Relaxed structures from a DFT study of the etch step (*Si)3CH + HF(g) + H2O(g) → (*Si)3CF + H2(g) + H2O(g) (HF replacing H, with H2O as the proton's relay) on 4H-SiC(000-1), with one H on each top C atom

They can include metastable forms, forms that only their symmetry keeps from distorting, and reference structures, such as a clean host or a free molecule. Many lattices were held, and may come from another functional. Learned potentials proposed many of the starting structures, and made any amorphous part.

A slab (48 C, 1 F, 27 H, 1 O and 48 Si atoms), relaxed in r2SCAN+rVV10 with the first 36 atoms held:
125
Lattice="10.6518 0 0 -5.3259 9.2248 0 0 0 27.5" pbc="T T F"
H 0 0 6
H 5.326 0 6
H 2.663 1.537 6
H 7.989 1.537 6
H 0 3.075 6
H 5.326 3.075 6
H -2.663 4.612 6
H 2.663 4.612 6
H 0 6.15 6
H 5.326 6.15 6
H -2.663 7.687 6
H 2.663 7.687 6
Si 0 0 7.491
Si 5.326 0 7.491
Si 2.663 1.537 7.491
Si 7.989 1.537 7.491
Si 0 3.075 7.491
Si 5.326 3.075 7.491
Si -2.663 4.612 7.491
Si 2.663 4.612 7.491
Si 0 6.15 7.491
Si 5.326 6.15 7.491
Si -2.663 7.687 7.491
Si 2.663 7.687 7.491
C 3.551 0 8.114
C 8.877 0 8.114
C 0.888 1.537 8.114
C 6.214 1.537 8.114
C -1.775 3.075 8.114
C 3.551 3.075 8.114
C 0.888 4.612 8.114
C 6.213 4.612 8.114
C -1.775 6.15 8.114
C 3.551 6.15 8.114
C -4.438 7.687 8.114
C 0.888 7.687 8.114
Si 3.55 0 10.005
Si 8.877 0 10.005
Si 0.888 1.537 10.005
Si 6.213 1.537 10.005
Si -1.775 3.075 10.005
Si 3.551 3.075 10.005
Si 0.888 4.612 10.005
Si 6.214 4.612 10.005
Si -1.776 6.15 10.005
Si 3.55 6.15 10.004
Si -4.438 7.687 10.005
Si 0.887 7.688 10.005
C 0 0 10.639
C 5.326 0 10.639
C 2.663 1.538 10.639
C 7.989 1.538 10.639
C 0 3.075 10.638
C 5.327 3.075 10.64
C -2.663 4.612 10.639
C 2.663 4.612 10.639
C 5.325 6.15 10.638
C 0 6.15 10.639
C -2.663 7.688 10.638
C 2.663 7.687 10.638
Si 5.324 0 12.522
Si 2.662 1.537 12.523
Si 7.989 1.537 12.522
Si 0 3.075 12.521
Si 5.325 3.075 12.524
Si -2.663 4.614 12.522
Si 2.663 4.612 12.522
Si 0 6.151 12.522
Si 5.326 6.15 12.521
Si -2.663 7.687 12.522
Si 2.664 7.686 12.521
Si -5.325 9.223 12.522
C -3.551 6.15 13.148
C 1.775 0 13.153
C 7.1 0 13.151
C -0.888 1.537 13.152
C 4.438 1.538 13.154
C 1.775 3.075 13.153
C 7.102 3.074 13.159
C -0.887 4.612 13.151
C 4.438 4.612 13.152
C 1.775 6.15 13.152
C -0.888 7.687 13.153
C 4.438 7.688 13.152
Si -0.882 1.536 15.041
Si 4.435 1.537 15.045
Si 1.776 3.076 15.044
Si 7.098 3.08 15.049
Si -0.886 4.615 15.04
Si 4.437 4.618 15.043
Si 1.775 6.15 15.044
Si 7.097 6.154 15.039
Si -0.891 7.686 15.045
Si 4.44 7.685 15.045
Si -3.551 9.222 15.046
Si 1.772 9.219 15.038
C 5.325 0 15.639
C 10.651 0 15.64
C 2.661 1.537 15.641
C 7.99 1.534 15.642
C -0.001 3.076 15.639
C 5.323 3.076 15.643
C -2.661 4.617 15.636
C 2.662 4.612 15.639
C 0 6.15 15.639
C 5.326 6.15 15.638
C -2.664 7.686 15.64
C 2.663 7.688 15.639
H 2.659 1.536 16.744
H 8.018 1.459 16.743
H 0.002 3.077 16.742
H 5.304 3.092 16.747
H 2.664 4.615 16.742
H -2.654 4.687 16.736
H -0.004 6.147 16.742
H 5.348 6.146 16.74
H -2.676 7.67 16.743
H 2.664 7.686 16.742
H -0.002 9.217 16.743
H 5.328 9.22 16.743
H 7.622 2.948 17.902
O 7.411 3.196 18.814
H 6.91 4.742 18.846
F 6.632 5.652 18.81
H 6.744 2.562 19.099

A slab (48 C, 1 F, 27 H, 1 O and 48 Si atoms), relaxed in r2SCAN+rVV10 with the first 36 atoms held:
125
Lattice="10.6518 0 0 -5.3259 9.2248 0 0 0 27.5" pbc="T T F"
H 0 0 6
H 5.326 0 6
H 2.663 1.537 6
H 7.989 1.537 6
H 0 3.075 6
H 5.326 3.075 6
H -2.663 4.612 6
H 2.663 4.612 6
H 0 6.15 6
H 5.326 6.15 6
H -2.663 7.687 6
H 2.663 7.687 6
Si 0 0 7.491
Si 5.326 0 7.491
Si 2.663 1.537 7.491
Si 7.989 1.537 7.491
Si 0 3.075 7.491
Si 5.326 3.075 7.491
Si -2.663 4.612 7.491
Si 2.663 4.612 7.491
Si 0 6.15 7.491
Si 5.326 6.15 7.491
Si -2.663 7.687 7.491
Si 2.663 7.687 7.491
C 3.551 0 8.114
C 8.877 0 8.114
C 0.888 1.537 8.114
C 6.214 1.537 8.114
C -1.775 3.075 8.114
C 3.551 3.075 8.114
C 0.888 4.612 8.114
C 6.213 4.612 8.114
C -1.775 6.15 8.114
C 3.551 6.15 8.114
C -4.438 7.687 8.114
C 0.888 7.687 8.114
Si 3.551 0 10.005
Si 8.877 0 10.005
Si 0.888 1.537 10.005
Si 6.214 1.537 10.005
Si -1.775 3.075 10.005
Si 3.551 3.075 10.005
Si 0.888 4.612 10.005
Si 6.214 4.612 10.005
Si -1.775 6.15 10.005
Si 3.551 6.15 10.005
Si -4.439 7.687 10.005
Si 0.888 7.687 10.005
C 0 0 10.639
C 5.326 0 10.638
C 2.663 1.537 10.639
C 7.989 1.537 10.639
C 0 3.075 10.639
C 5.326 3.075 10.639
C -2.663 4.612 10.64
C 2.663 4.612 10.638
C -0.001 6.149 10.639
C 5.326 6.15 10.639
C -2.663 7.687 10.639
C 2.663 7.687 10.638
Si 5.327 0.001 12.521
Si 2.663 1.537 12.522
Si 7.989 1.536 12.522
Si 0.001 3.074 12.522
Si 5.325 3.075 12.522
Si -2.663 4.612 12.523
Si 2.663 4.613 12.521
Si 5.325 6.15 12.522
Si 0.001 6.151 12.522
Si -2.663 7.687 12.521
Si 2.663 7.687 12.521
Si -5.326 9.224 12.522
C 1.776 6.15 13.149
C 1.775 0 13.152
C 7.101 0 13.152
C -0.888 1.537 13.153
C 4.439 1.537 13.152
C 1.775 3.075 13.152
C 7.102 3.075 13.153
C -0.888 4.612 13.158
C 4.438 4.612 13.152
C -3.55 6.15 13.154
C -0.888 7.688 13.15
C 4.438 7.687 13.153
Si 1.774 0.001 15.043
Si 4.439 1.537 15.043
Si 9.764 1.534 15.042
Si 1.781 3.077 15.042
Si 7.099 3.071 15.042
Si -0.884 4.615 15.047
Si 4.435 4.613 15.044
Si 1.78 6.149 15.041
Si 7.097 6.153 15.044
Si -0.887 7.69 15.038
Si 4.435 7.687 15.045
Si 1.776 9.221 15.045
C 0 0 15.64
C 5.326 0 15.638
C 2.663 1.537 15.638
C 7.989 1.536 15.639
C 0.002 3.073 15.645
C 5.326 3.075 15.639
C 2.663 4.612 15.638
C 7.988 4.612 15.646
C 5.325 6.149 15.64
C 0.002 6.154 15.635
C -2.662 7.687 15.639
C 2.662 7.686 15.641
H 10.65 0 16.743
H 2.665 1.539 16.741
H 7.988 1.529 16.742
H 0.034 3.03 16.747
H 5.322 3.075 16.742
H 2.655 4.633 16.74
H 5.312 6.15 16.743
H 0.04 6.194 16.735
H -2.662 7.694 16.742
H 2.652 7.666 16.744
H 0.002 9.22 16.741
H 7.937 4.609 16.75
H -0.914 4.521 17.945
F 1.703 5.839 18.747
O -0.609 4.699 18.846
H 0.859 5.402 18.807
H -1.269 5.291 19.224

A slab (48 C, 1 F, 27 H, 1 O and 48 Si atoms), relaxed in r2SCAN+rVV10 with the first 36 atoms held:
125
Lattice="10.6518 0 0 -5.3259 9.2248 0 0 0 27.5" pbc="T T F"
H 0 0 6
H 5.326 0 6
H 2.663 1.537 6
H 7.989 1.537 6
H 0 3.075 6
H 5.326 3.075 6
H -2.663 4.612 6
H 2.663 4.612 6
H 0 6.15 6
H 5.326 6.15 6
H -2.663 7.687 6
H 2.663 7.687 6
Si 0 0 7.491
Si 5.326 0 7.491
Si 2.663 1.537 7.491
Si 7.989 1.537 7.491
Si 0 3.075 7.491
Si 5.326 3.075 7.491
Si -2.663 4.612 7.491
Si 2.663 4.612 7.491
Si 0 6.15 7.491
Si 5.326 6.15 7.491
Si -2.663 7.687 7.491
Si 2.663 7.687 7.491
C 3.551 0 8.114
C 8.877 0 8.114
C 0.888 1.537 8.114
C 6.214 1.537 8.114
C -1.775 3.075 8.114
C 3.551 3.075 8.114
C 0.888 4.612 8.114
C 6.213 4.612 8.114
C -1.775 6.15 8.114
C 3.551 6.15 8.114
C -4.438 7.687 8.114
C 0.888 7.687 8.114
Si 3.551 0 10.004
Si 8.877 0 10.005
Si 0.888 1.537 10.005
Si 6.214 1.537 10.005
Si -1.775 3.075 10.005
Si 3.551 3.075 10.005
Si 0.888 4.612 10.005
Si 6.214 4.612 10.005
Si -1.776 6.15 10.005
Si 3.551 6.15 10.004
Si -4.438 7.688 10.005
Si 0.888 7.687 10.005
C 0 0.001 10.64
C 5.326 0 10.638
C 2.663 1.537 10.638
C 7.99 1.537 10.639
C 0 3.075 10.639
C 5.327 3.075 10.639
C -2.662 4.612 10.639
C 2.663 4.613 10.638
C 0 6.149 10.639
C 5.326 6.15 10.637
C -2.662 7.688 10.638
C 2.663 7.687 10.638
Si 5.325 0 12.521
Si 2.664 1.537 12.521
Si 7.989 1.538 12.522
Si 0 3.075 12.522
Si 5.326 3.075 12.522
Si -2.663 4.612 12.523
Si 2.665 4.613 12.521
Si 5.325 6.15 12.52
Si 0.001 6.15 12.523
Si -2.663 7.688 12.521
Si 2.664 7.687 12.521
Si -5.325 9.224 12.523
C 7.101 -0.001 13.149
C 1.776 3.075 13.15
C -3.551 6.151 13.147
C 1.776 0 13.153
C -0.887 1.538 13.156
C 4.438 1.537 13.152
C 7.102 3.075 13.154
C -0.887 4.611 13.156
C 4.439 4.613 13.151
C 1.776 6.15 13.153
C -0.888 7.687 13.152
C 4.439 7.687 13.153
Si 1.776 -0.001 15.043
Si 4.44 1.539 15.045
Si 9.764 1.531 15.046
Si 1.782 3.075 15.036
Si 7.094 3.076 15.045
Si -0.889 4.618 15.045
Si 4.441 4.612 15.043
Si 1.778 6.15 15.043
Si 7.097 6.152 15.035
Si -0.889 7.689 15.043
Si 4.44 7.684 15.046
Si 1.774 9.222 15.037
C 5.327 0 15.638
C 2.662 1.538 15.637
C 7.987 1.536 15.64
C 0.002 3.075 15.642
C 5.324 3.075 15.64
C -2.665 4.616 15.634
C 2.663 4.612 15.636
C 5.327 6.148 15.639
C 0.001 6.152 15.641
C -2.664 7.685 15.637
C 2.663 7.688 15.638
C -5.324 9.223 15.642
H 5.331 0.002 16.741
H 2.666 1.542 16.74
H 7.956 1.492 16.742
H 0.07 3.07 16.745
H 5.331 3.095 16.742
H 2.673 4.608 16.739
H 7.94 4.663 16.733
H 5.341 6.131 16.741
H 0.003 6.159 16.744
H -2.67 7.68 16.74
H 2.663 7.69 16.741
H -5.323 9.217 16.745
H -1.654 3.067 17.79
O 8.676 3.062 18.704
H 7.213 3.769 18.769
F 6.374 4.221 18.763
H -1.315 3.545 19.212

A slab (48 C, 1 F, 27 H, 1 O and 48 Si atoms), relaxed in r2SCAN+rVV10 with the first 36 atoms held:
125
Lattice="10.6518 0 0 -5.3259 9.2248 0 0 0 27.5" pbc="T T F"
H 0 0 6
H 5.326 0 6
H 2.663 1.537 6
H 7.989 1.537 6
H 0 3.075 6
H 5.326 3.075 6
H -2.663 4.612 6
H 2.663 4.612 6
H 0 6.15 6
H 5.326 6.15 6
H -2.663 7.687 6
H 2.663 7.687 6
Si 0 0 7.491
Si 5.326 0 7.491
Si 2.663 1.537 7.491
Si 7.989 1.537 7.491
Si 0 3.075 7.491
Si 5.326 3.075 7.491
Si -2.663 4.612 7.491
Si 2.663 4.612 7.491
Si 0 6.15 7.491
Si 5.326 6.15 7.491
Si -2.663 7.687 7.491
Si 2.663 7.687 7.491
C 3.551 0 8.114
C 8.877 0 8.114
C 0.888 1.537 8.114
C 6.214 1.537 8.114
C -1.775 3.075 8.114
C 3.551 3.075 8.114
C 0.888 4.612 8.114
C 6.213 4.612 8.114
C -1.775 6.15 8.114
C 3.551 6.15 8.114
C -4.438 7.687 8.114
C 0.888 7.687 8.114
Si 3.551 0 10.005
Si 8.877 0 10.005
Si 0.888 1.537 10.004
Si 6.214 1.537 10.005
Si -1.775 3.075 10.005
Si 3.551 3.075 10.005
Si 0.888 4.612 10.005
Si 6.214 4.612 10.005
Si -1.775 6.149 10.005
Si 3.551 6.15 10.005
Si -4.438 7.687 10.005
Si 0.888 7.687 10.004
C 0 0 10.638
C 5.326 0 10.638
C 2.663 1.537 10.639
C 7.989 1.538 10.639
C 0.001 3.075 10.638
C 5.326 3.075 10.639
C -2.663 4.612 10.639
C 2.664 4.612 10.64
C 5.326 6.149 10.64
C 0 6.15 10.638
C -2.663 7.687 10.639
C 2.663 7.687 10.638
Si 0 0.002 12.521
Si 5.327 -0.001 12.521
Si 2.662 1.538 12.522
Si 7.989 1.537 12.523
Si 0.001 3.074 12.521
Si 5.327 3.075 12.523
Si -2.663 4.612 12.523
Si 2.662 4.612 12.524
Si 0.001 6.15 12.52
Si 5.326 6.15 12.523
Si -2.663 7.688 12.523
Si 2.662 7.688 12.521
C -0.886 4.612 13.147
C 4.438 7.688 13.149
C 1.775 0 13.153
C 7.101 0 13.153
C -0.887 1.537 13.152
C 4.438 1.537 13.15
C 1.776 3.075 13.154
C 7.101 3.075 13.155
C 4.439 4.612 13.157
C -3.551 6.15 13.156
C 1.776 6.15 13.152
C -0.888 7.687 13.152
Si 1.774 0.002 15.044
Si 7.103 0.002 15.045
Si 4.438 1.535 15.039
Si 9.762 1.538 15.045
Si 1.772 3.074 15.046
Si 7.107 3.069 15.047
Si -0.883 4.61 15.035
Si 4.432 4.609 15.048
Si 1.774 6.15 15.043
Si -3.545 6.152 15.046
Si -0.886 7.687 15.042
Si 4.435 7.693 15.036
C 5.326 0 15.637
C 2.664 1.538 15.639
C 7.99 1.535 15.642
C -0.002 3.075 15.638
C 5.327 3.073 15.644
C -2.658 4.612 15.634
C 2.66 4.612 15.643
C -0.001 6.148 15.636
C 5.325 6.152 15.642
C -2.662 7.689 15.642
C 2.664 7.686 15.637
C -5.326 9.224 15.64
H 5.325 0 16.74
H 10.643 0.001 16.743
H 2.666 1.539 16.742
H 8.001 1.551 16.744
H 5.303 3.019 16.746
H -0.022 3.078 16.741
H -2.592 4.594 16.734
H 2.654 4.611 16.746
H -0.003 6.14 16.739
H 5.282 6.212 16.744
H -2.654 7.697 16.745
H 2.666 7.69 16.74
H 6.132 4.687 17.749
O 6.316 4.562 18.692
F 8.383 3.027 18.792
H 7.609 3.582 18.806
H 6.493 5.446 19.031

A slab (48 C, 1 F, 27 H, 1 O and 48 Si atoms), relaxed in r2SCAN+rVV10 with the first 36 atoms held:
125
Lattice="10.6518 0 0 -5.3259 9.2248 0 0 0 27.5" pbc="T T F"
H 0 0 6
H 5.326 0 6
H 2.663 1.537 6
H 7.989 1.537 6
H 0 3.075 6
H 5.326 3.075 6
H -2.663 4.612 6
H 2.663 4.612 6
H 0 6.15 6
H 5.326 6.15 6
H -2.663 7.687 6
H 2.663 7.687 6
Si 0 0 7.491
Si 5.326 0 7.491
Si 2.663 1.537 7.491
Si 7.989 1.537 7.491
Si 0 3.075 7.491
Si 5.326 3.075 7.491
Si -2.663 4.612 7.491
Si 2.663 4.612 7.491
Si 0 6.15 7.491
Si 5.326 6.15 7.491
Si -2.663 7.687 7.491
Si 2.663 7.687 7.491
C 3.551 0 8.114
C 8.877 0 8.114
C 0.888 1.537 8.114
C 6.214 1.537 8.114
C -1.775 3.075 8.114
C 3.551 3.075 8.114
C 0.888 4.612 8.114
C 6.213 4.612 8.114
C -1.775 6.15 8.114
C 3.551 6.15 8.114
C -4.438 7.687 8.114
C 0.888 7.687 8.114
Si 3.551 0 10.005
Si 8.877 0 10.005
Si 0.888 1.537 10.005
Si 6.214 1.537 10.005
Si -1.775 3.075 10.005
Si 3.551 3.075 10.005
Si 0.888 4.612 10.005
Si 6.214 4.612 10.005
Si -1.775 6.15 10.005
Si 3.551 6.15 10.005
Si -4.438 7.688 10.005
Si 0.888 7.688 10.005
C 0 0 10.638
C 5.326 0 10.639
C 2.663 1.538 10.639
C 7.989 1.538 10.639
C 0 3.075 10.638
C 5.326 3.075 10.639
C -2.663 4.613 10.639
C 2.663 4.612 10.639
C 0 6.15 10.638
C 5.327 6.15 10.639
C -2.663 7.686 10.639
C 2.663 7.687 10.638
Si 0.001 0.001 12.521
Si 5.327 0 12.523
Si 2.663 1.537 12.522
Si 7.99 1.537 12.522
Si 0.001 3.074 12.521
Si 5.325 3.074 12.522
Si -2.662 4.612 12.522
Si 2.662 4.612 12.522
Si 0.001 6.151 12.521
Si 5.325 6.15 12.523
Si -2.662 7.689 12.523
Si 2.663 7.687 12.522
C 1.776 0 13.151
C 7.102 0 13.153
C -0.888 1.538 13.151
C 4.438 1.538 13.154
C 1.776 3.075 13.153
C 7.101 3.075 13.152
C -0.887 4.613 13.15
C 4.439 4.612 13.153
C -3.55 6.149 13.157
C 1.775 6.15 13.153
C -0.887 7.687 13.152
C 4.439 7.687 13.15
Si 1.772 0.002 15.044
Si 7.102 0 15.044
Si -0.885 1.535 15.044
Si 4.436 1.536 15.045
Si 1.776 3.073 15.045
Si 7.101 3.07 15.041
Si -0.882 4.612 15.038
Si 4.436 4.611 15.042
Si -3.548 6.155 15.046
Si 1.776 6.151 15.044
Si -0.887 7.689 15.043
Si 4.438 7.694 15.04
C 0 0.001 15.637
C 5.327 0 15.639
C 2.663 1.537 15.641
C 7.99 1.538 15.64
C 0 3.075 15.638
C 5.326 3.076 15.64
C -2.661 4.61 15.64
C 2.663 4.612 15.639
C -0.001 6.15 15.638
C 5.324 6.151 15.641
C -2.661 7.691 15.641
C 2.664 7.687 15.638
H 2.653 1.525 16.744
H 7.995 1.536 16.744
H 0.001 3.072 16.741
H 5.323 3.07 16.744
H -2.608 4.563 16.742
H 2.662 4.611 16.742
H -0.004 6.149 16.741
H 5.275 6.175 16.743
H -2.652 7.723 16.743
H 2.669 7.69 16.741
H -5.311 9.219 16.739
H 0.001 9.222 16.742
H 7.014 5.791 17.895
O -3.522 6.144 18.788
H -3.99 7.7 18.864
F -4.243 8.617 18.863
H 6.686 5.522 19.372
